DFT results

| Formula | Space group | Theory | Result |
|---|---|---|---|
| triclinic Mg2MnSbO6 | P1, triclinic | r2SCAN+U | nearest neighbours (Mn–O) 1.91 Å; nearest neighbours (Sb–O) 1.93 Å; nearest neighbours (Mg–O) 2.00 Å |
| tetragonal AgBi2O4 | P4/ncc, tetragonal | HSE06 | calculated least direct gap 1.89 eV; calculated band gap with spin-orbit coupling 1.76 eV |
| orthorhombic Ni5RuZn6 | Cmmm, orthorhombic | r2SCAN | interband ε2 (0.5 eV) 53; interband ε2 (0.75 eV) 47; interband ε2 (1 eV) 34; interband ε2 (1.25 eV) 30; interband ε2 (1.5 eV) 26; interband ε2 (2 eV) 18 |
| hexagonal Hf2Nb3Ru | P63/mmc, hexagonal | r2SCAN | formation energy -0.23 eV per atom |
| rhombohedral Co2Ni4Cu | R-3m, rhombohedral | r2SCAN | states at the Fermi level per eV per atom of its element (Co 3d) 1.01; states at the Fermi level per eV per atom of its element (Ni 3d) 0.85; states at the Fermi level per eV per atom of its element (Cu 3d) 0.14 |
| cubic Ti6Pt7Al16 | Fm-3m, cubic | r2SCAN | shear modulus 75.2 GPa; Young's modulus 194 GPa; Poisson ratio 0.29; density 7.70 g/cm³; hydrostatic bulk modulus 153 GPa; universal anisotropy index 0.40 |
| hexagonal LaGa2 | P6/mmm, hexagonal | r2SCAN | absorption of a small sphere in water (400 to 700 nm) 14 μm²/μm³; absorption of a small sphere in water (700 to 1350 nm) 4.6 μm²/μm³ |
| orthorhombic Sc2ZrRh | Imm2, orthorhombic | r2SCAN | states at the Fermi level 0.80 per eV per atom |
| trigonal V10Ga6C | P-31m, trigonal | r2SCAN | electrons per atom (filled shells, V 3d) 3.9; band centre from the Fermi level (filled shells, V 3d) -1.60 eV; electrons per atom (filled shells, Ga 4s) 1.1; band centre from the Fermi level (filled shells, Ga 4s) -6.90 eV; electrons per atom (filled shells, Ga 4p) 2.5; band centre from the Fermi level (filled shells, Ga 4p) -2.82 eV |
| monoclinic PtScF7 | P21/c, monoclinic | r2SCAN shifted to the HSE06 gap | refractive index at long wavelengths 1.70; electronic permittivity 2.87; refractive index at 589 nm 1.72; birefringence at long wavelengths 0.015; birefringence at 589 nm 0.016; Abbe number 41 |
| monoclinic CaMg2In8 | C2/m, monoclinic | r2SCAN | interband ε2 (0.5 eV) 179; interband ε2 (0.75 eV) 111; interband ε2 (1 eV) 84; interband ε2 (1.25 eV) 54; interband ε2 (1.5 eV) 39; interband ε2 (2 eV) 19 |
| tetragonal Ca3Ag4In | P4/mmm, tetragonal | r2SCAN | resistivity times mean free path along worst axis 17.2 ×10⁻¹⁶ Ω m² |